Simulation summary

| Compound | Method | Remark | Result |
|---|---|---|---|
| AlN(10-10)–Rh2Sb interface | r2SCAN with HSE06 band edges | this method failed its lab check | Schottky barrier height for electrons 3.07 eV; Schottky barrier height for holes 2.54 eV |
| TaNi3(100) (Pmmn)/InGaZnO4(11-20) (R3m) | r2SCAN+rVV10 | this method failed a lab check: work of separation | work of separation W_sep 2.49 J/m² |
| NbN(10-11) (P-6m2) on top of Cs2S3(010) (Cmc2_1) | r2SCAN+rVV10 with HSE06 band edges | this method failed a lab check: a barrier's change between two metals on one substrate | Schottky barrier height for electrons 0.22 eV; Schottky barrier height for holes 2.20 eV |
| β-(AlxGa1−x)2O3 (x = 0.625)/β-Ga2O3 heterojunction on a (010) β-Al0.75Ga1.25O3 substrate | a dielectric-dependent hybrid + spin-orbit coupling | this method failed a lab check: barrier for holes | valence band discontinuity ΔEv (positive if higher in β-Al1.25Ga0.75O3) -0.067 eV |
| ScAl3N4(010) (Cm) [wurtzite (11-20)]/Al5C3N(0001) (P6_3/mmc) | r2SCAN+rVV10 | - | work of separation W_sep 1.49 J/m²; shortest interatomic distance across the interface 1.90 Å; interface dipole Δ 0.13 eV |
| Pt(100) (Fm-3m)/ZnSe2(100) (Pa-3) | r2SCAN+rVV10 | this method failed a lab check: work of separation | work of separation W_sep 2.43 J/m² |
| 4H-SiC(000-1)–Lu3Si5 interface | r²SCAN | - | γ_int 1.29 J/m² |
| amorphous Sn0.6Sc0.4O1.8/4H-SiC interface | r2SCAN with hybrid band edges | a learned potential made the glass; this method failed a lab check: barrier for electrons | conduction band offset (Sn0.6Sc0.4O1.8 minus 4H-SiC) -1.158 eV |